DFT results

We ran r²SCAN on Cd₂TaO₃(BO₃) in Cmcm and found that its electronic permittivity by r2SCAN is 4.12. When Sc6BeP in P21/m is calculated with r²SCAN, the net magnetic moment is 0.39 μB/atom. We ran r²SCAN on NaCu5S6 in R-3m and found that its net magnetic moment is 0.00 μB/atom. In the lab, NaBeAs (P63/mmc) shows a density of 3.16 g/cm³ (Ni2In type, directly measured density). We ran r2SCAN+rVV10 on NaBeAs in P63/mmc and found that its density is 3.21 g/cm³, its energy above competing phases is -128 meV/atom and its cohesive energy is 3.22 eV/atom. When CsFeSnS₄ in Cm is calculated with r2SCAN linear response, mean field, the mean-field Néel temperature by linear response is 1043 K. We ran r2SCAN linear response, mean field on KFeS2 in C2/c (transition: Néel) and found that its mean-field Néel temperature by linear response is 1998 K. When Gd₃CdN in Pm-3m is calculated with r²SCAN, the shear modulus is 55 GPa and the Young's modulus is 135 GPa. When Hf₂PtCu in Fm-3m is calculated with r²SCAN, the volume is 17.5 Å³/atom. We ran r2SCAN+rVV10 on MnCrOF₅ in P1 and found that its density is 4.04 g/cm³, its energy above competing phases is 57 meV/atom and its cohesive energy is 4.54 eV/atom. We ran GGA-PBE on SrHo₅IO₁₂ in P1 (remark: 4f moments left out) and found that its net magnetic moment is 0.00 μB/atom. When Mn₃Fe₂Cl₁₂ in R-3 is calculated with r2SCAN+rVV10, the largest atomic moment is 4.35 μB, the magnetisation is 0.16 T and the lead of parallel spins over the best other order is -172.4 meV per magnetic atom. When CaO₂ (calcium dioxide) in Cmce is calculated with r²SCAN, the volume is 12.6 Å³/atom. When Ra₃Ag₂O₄Br₂ in I4/mmm is calculated with rev-vdW-DF2, the volume is 21.8 Å³/atom. When VSiP in P4/nmm is calculated with LDA, the density is 4.80 g/cm³ and the states at Fermi level is 0.18 per eV per atom. When ScVN2 in P63/mmc is calculated with r²SCAN, the density is 5.31 g/cm³, the energy above competing phases is 70 meV/atom and the cohesive energy is 6.27 eV/atom. We ran r²SCAN on Cs₂VAs₂ in Ibam (remark: the magnetic order is undecided) and found that its largest atomic moment is 1.35 μB, its magnetisation is 0.00 T and its lead of parallel spins over the best other order is -0.7 meV per magnetic atom. When Cs2YInCl6 in Fm-3m is calculated with r²SCAN, the density is 3.14 g/cm³, the energy above competing phases is 28 meV/atom and the cohesive energy is 3.77 eV/atom. When LiNiP in P4/nmm (no spin) is calculated with r²SCAN, the density is 4.02 g/cm³, the cohesive energy is 3.86 eV/atom and the states at Fermi level is 0.653 per eV per atom. When Y(OH)₂F in P2₁/m is calculated with HSE, the calculated least direct gap is 6.54 eV. In the lab, Tm(OH)3 (P63/m) shows a density of 6.28 g/cm³. When Tm(OH)3 in Cc is calculated with optB86b-vdW, the density is 5.63 g/cm³ and the energy above competing phases is 26 meV/atom. When Sr₄SiI₃Br in C2/m is calculated with r²SCAN, the density is 3.77 g/cm³, the energy above competing phases is 53 meV/atom and the cohesive energy is 3.42 eV/atom. When NaFeN in P4/nmm is calculated with r2SCAN+rVV10, the largest atomic moment is 2.25 μB, the magnetisation is 0.00 T, the size of the spin polarisation at Fermi level is 0.0 % and the lead of parallel spins over the best other order is -206 meV per magnetic atom. We ran r²SCAN on NaLaO₂ (sodium lanthanum oxide) in I4₁/amd and found that its net magnetic moment is 0.00 μB/atom. When RbMn₃O₆ in C2/c is calculated with HSE, the calculated least direct gap is 2.75 eV.